Calculated properties

We ran Meep, on r²SCAN on Be4GeSi in Cmmm (gap: HSE06, wavelength: 365, period: 100, width: 30, height: 150) and found that its wire-grid polarisation extinction ratio for 365 nm light is 44.5 dB and its optical transmission through the wire-grid polarizer (WGP) at 365 nm is 63 %.
We ran r²SCAN+rVV10 on the Sn7BaS8 (001) surface in Cm and found that its surface energy per unit area is 0.35 J/m^2.
We ran HSE06 with spin-orbit coupling where it matters, at 300 K on HfSeS in P21/m (carriers: electrons) and found that its electron density-of-states effective mass (HSE06) is 1.61 m₀.
When Au3Pd2Li10 in P6/mmm is calculated with r²SCAN, the calculated density is 6.69 g/cc, the decomposition energy (negative if stable) is 5 meV/atom, the atomization energy per atom is 2.70 eV/atom and the DOS at EF is 0.30 per eV per atom.
We ran r²SCAN+rVV10 on ZnYCsSe3 in Cmcm and found that its highest zone-centre vibrational wavenumber excluding the longitudinal-optical (LO) shift is 239 cm-1, its wavenumber of the most intense infrared absorption band is 147 cm-1, its strongest IR peak intensity normalized to the sum of all IR intensities is 39 %, its integrated molar absorption coefficient of the strongest IR line is 456 km/mol per formula unit and its summed intensity of all IR-active modes per unit volume is 6.53 km/mol per Å³.
When PbCoSiO4 in P21 is calculated with r²SCAN+U, the volume is 14.2 Å3/atom.
When Ga2Zn3Te4 in Pmm2 is calculated with r²SCAN+rVV10 with independent particles and HSE06's gap, where absorption reaches 1 per μm (remark: 0.48 eV above the gap), the E(α = 1 μm⁻¹) is 1.08 eV.
When ScZr2N3 in P-3m1 is calculated with GGA-PBEsol, the theoretical E_gap is 0.00 eV.
We ran r²SCAN on β-cristobalite silicon(IV) oxide in I-42d and found that its total (electronic + ionic) dielectric constant is 3.8. In experiments on SiO2 (amorphous, vitreous silica), the static permittivity is 3.8 (293 K).
When AlTbB4 in Pbam is calculated with r²SCAN, the intraband plasma energy at the r2SCAN level is 4.08 eV, the ρ(300 K) for 8 nm × 8 nm wire from r2SCAN is 18.3 micro-ohm cm, the ρph(77 K) from Ziman's formula with r2SCAN is 0.71 micro-ohm cm, the electron transport lifetime τtr at 300 K (Drude model, r2SCAN) is 24.4 fs, the temperature coefficient of resistivity (TCR) due to electron-phonon scattering at 300 K is 0.533 % per K and the maximum-to-minimum directional resistivity ratio from the r²SCAN functional is 2.53.
We ran r²SCAN+U on V2Cu2Tl3O8 in P-1 and found that its volume is 16.6 Å3/atom.
We ran r²SCAN+U on HfVO3 in R-3 and found that its calculated density is 7.78 g/cc and its decomposition energy (negative if stable) is 61 meV/atom.
When MgMo2O7 in P21/c is calculated with a calculation of effective masses (r²SCAN on HSE06's structure, without spin-orbit coupling), the conduction-band density of states effective mass is 6.15 m₀, the hole density-of-states effective mass is 18.33 m₀, the direction-averaged hole mass is 14.28 m₀, the smallest vertical gap to the next band up among states near the conduction band edge is 0.00 eV, the smallest principal value of the conduction-band effective mass tensor is 1.55 m₀ and the largest principal value of the conduction-band effective mass tensor is 11.62 m₀.
We ran HSE on BeKP3O9 in P212121 and found that its theoretical E_gap is 7.65 eV.
When Rb2Sc(HPO3)2Cl in P-3m1 is calculated with r²SCAN, the heat of formation is -2.30 eV/atom.
When Rh3Ga3InAu7O14 in R3 is calculated with DD-r²SCANH with spin-orbit coupling, the theoretical E_gap is 1.59 eV.